DFT-PBE run on cubic perovskite SrSnO3 finished: effective mass of electrons = 0.18 mₑ
DFT-PBE run on HfO2 (space group Pca21), -1% biaxial strain in the (001) plane finished: effective mass of electrons = 2.08 mₑ